Simulation summary

| Formula | System | Functional | Remark | Initial-state indium 1s core-electron binding energy minus its mean value in the film without defects [eV] |
|---|---|---|---|---|
| melt-quenched amorphous InGaZnO4 (quench rate 3 K/ps) | In atom (neighbours O at 2.10, 2.11, 2.15, 2.18, 2.19 and 2.26 Å; nearest metal Ga at 2.98 Å), pristine structure from quench run 7 | r²SCAN | not checked against measurements; a learned potential made the glass | -0.62 |